α-cristobalite SiO2(101) with 4.9 single silanols per nm², band of the Hf-O stretch of OH bonded to Hf (mixed with the bend of OH bonded to Hf; the 3rd highest in wavenumber of 3 such; 2 modes per cell) at the reacting site before the step Hf-O-H* + AlMe3 → Hf-O-AlMe2* + CH4 (earlier: HfCl4 binds at O-H and loses Cl as HCl, then H2O replaces the grafted group's Cl with OH, releasing HCl (three times)), 1.6 nm² cell; r2SCAN+rVV10 (remark: not checked against measurements); infrared intensity (per cell, field normal to the surface) 14 km/mol